[DFT-LDA] monoclinic arsenic telluride, point defect Zr_Te (site 1 of 3), substitution level 1/18 (remark: doubtful: it includes the strain energy of another functional's geometry): substitution energy = -0.1 eV
[SOGGA] Ti2NiAs (P-1), point defect Pb_As, substitution level 1/8 (remark: doubtful: it includes the strain energy of another functional's geometry): substitution energy = 3.0 eV
[DFT (PBEsol)] A15 V3Co, point defect W_V, substitution level 1/24: substitution energy = 0.4 eV
[SCAN+rVV10] HfTi2SiO8 (Cmm2), point defect Fe_Ti (site 2 of 2), substitution level 1/4 (remark: doubtful: it includes the strain energy of another functional's geometry): substitution energy = 6.6 eV
[PET-OMat-S (machine-learned potential)] PtPd5Ag4 (P4/mmm), point defect Ni_Pd (site 1 of 3), substitution level 1/20: substitution energy = 0.7 eV
[hybrid DFT (HSE06)] CaTiSb2 (R-3m), point defect Nb_Ti, substitution level 1/7: substitution energy = 1.2 eV
[r²SCAN+SOC] La3YPt8 (Cm), point defect Hf_La (next to 4 La and 12 Pt), substitution level 1/9 (remark: doubtful: it includes the strain energy of another functional's geometry): substitution energy = 1.6 eV
[DFT (PBEsol)] chalcopyrite AgInSe2 (I-42d), Ir substituting for In, 1 in 10: substitution energy = 3.0 eV
[DFT (r2SCAN)] antiperovskite Sr3SnO (Pm-3m), point defect Lu_Sr, substitution level 1/24 (remark: doubtful): substitution energy = 0.7 eV
[N12] Heusler NbCo2Al, point defect In_Nb, substitution level 1/8 (remark: doubtful: it includes the strain energy of another functional's geometry): substitution energy = 1.0 eV
[hybrid DFT (HSE06)] LaCuS2 (P21/c), Se substituting for S (3-fold site), 1 in 16 (remark: doubtful: it includes the strain energy of another functional's geometry): substitution energy = 0.2 eV
[SevenNet-l3i5 (machine-learned potential)] BeP2 (beryllium diphosphide) (C2/c), point defect Ir_P (site 1 of 5), substitution level 1/16: substitution energy = 1.6 eV
[hybrid DFT (HSE06)] NaTlS3 (Cm), point defect P_S (next to 2 S), substitution level 1/18 (remark: doubtful: it includes the strain energy of another functional's geometry): substitution energy = 0.0 eV
[SevenNet-l3i5 (machine-learned potential)] KInO2 (R-3m), Si substituting for In, 1 in 7: substitution energy = -0.8 eV
[hybrid DFT (HSE06)] SrYGa4 (I-4m2), Sc substituting for Sr, 1 in 5: substitution energy = -0.2 eV
[vdW-DF-C09] 1T-titanium diselenide (P-3m1), point defect Mo_Ti, substitution level 1/9 (remark: doubtful: it includes the strain energy of another functional's geometry): substitution energy = 2.6 eV
[DFT (PBEsol)] Sn3Ge3Si2 (Pm), point defect P_Sn (next to 2 Ge, 1 Si and 1 Sn), substitution level 1/12: substitution energy = 0.0 eV
[r²SCAN+D3(BJ)] BeSe (beryllium selenide) (P4/nmm), point defect P_Se, substitution level 1/16: substitution energy = 2.5 eV
[PET-OMAD-S (machine-learned potential)] MgIn9Ga2 (P4/mmm), point defect Zn_Ga, substitution level 1/4: substitution energy = 0.2 eV
[hybrid DFT (HSE06)] Hf4ZnN2S (P-6m2), point defect C_N, substitution level 1/8 (remark: doubtful: it includes the strain energy of another functional's geometry): substitution energy = 0.7 eV
[AM05] HfZrTi2N4 (P4mm), Pb substituting for Ti (site 2 of 2), 1 in 8 (remark: doubtful: it includes the strain energy of another functional's geometry): substitution energy = 7.6 eV
[PET-OMAD-S (machine-learned potential)] La4GaSn3 (Pmm2), Pb substituting for Sn (site 2 of 3), 1 in 12: substitution energy = 0.5 eV
[DFT (r2SCAN)] La4BiAs2Se (P2/m), point defect Sb_Bi, substitution level 1/4: substitution energy = -0.6 eV
[DFT (PBEsol)] SrPtGa (P-6m2), point defect Cd_Ga, substitution level 1/8 (remark: doubtful): substitution energy = 0.7 eV
[DFT (PBEsol)] La3InO (R-3m), point defect Si_In, substitution level 1/7: substitution energy = 0.3 eV
[hybrid DFT (HSE06)] Zr3N2 (C2/m), point defect Ti_Zr (site 1 of 2), substitution level 1/21: substitution energy = 0.6 eV
[PET-OMat-S (machine-learned potential)] La2Ni3MnGe4 (P-4m2), point defect In_Ge (site 1 of 3), substitution level 1/16: substitution energy = 0.9 eV
[hybrid DFT (HSE06)] HfTi3Al2 (P-3m1), Ga substituting for Al, 1 in 12: substitution energy = -0.2 eV
[PET-OMat-S (machine-learned potential)] Ca2VIr3 (P6_3/mmc), point defect Ti_V, substitution level 1/6: substitution energy = -0.9 eV
[DFT (r2SCAN)] Ti5Co3 (P4/mmm), point defect Ni_Co (13-fold site), substitution level 1/12: substitution energy = 0.2 eV
[DFT (r2SCAN)] orthorhombic LaYO3 (Pnma), Lu substituting for Y, 1 in 8: substitution energy = -0.1 eV
[PET-OMat-S (machine-learned potential)] Y8GeP3Te4 (R-3m), point defect Br_Te (site 1 of 2), substitution level 1/8: substitution energy = 0.2 eV